Calculated properties

Formula & Case & Theory & Remark & Result \\
\hline
amorphous Al2O3 with 7.2 OH per nm² & surface Al atom (bonded to 4 O, and to Br of the adsorbate; 1.4 Å below the adsorbate-free surface's top heavy atom) beside reacted SiBr4 (split into Br3HOSi (with OH from the slab, with no bond to the surface) and Br (on Al)), coverage 0.90 per nm² & PBEsol ΔSCF on r²SCAN+rVV10 geometries & its lab check passed, but had no case like this; one small patch, and a learned potential made the glass; the surface is metastable, as it has a lower form; other products may be lower & Al 2p3/2 BE shift from the substrate signal 0.50 eV \\
hydroxylated α-cristobalite SiO2(101) (single silanols, 4.9 OH/nm²) & C atom (bonded to 3 H and C; 1.4 Å above the adsorbate-free surface's top heavy atom; one of 2 alike) of intact adsorbed InEt3, coverage 0.61 × 10¹⁴ cm⁻² & r²SCAN+rVV10 & - & shortest C–H bond length 1.09 Å; d_max(C–H) 1.10 Å; d(C–C) 1.53 Å \\
Cl-atom loss on electron ionization of gaseous AgCl(CO) (products: Ag(CO)⁺ + Cl + 2 e⁻) & - & ωB97M-V//ωB97X-D3(BJ) & not checked against measurements & 0 K thermochemical limit for the reaction 10.58 eV \\
reaction NHCl(g) + e⁻ → NH(g) + Cl⁻(g) & - & ωB97M-V//ωB97X-D3(BJ) & not checked against measurements & 0 K thermochemical limit for the reaction -0.90 eV \\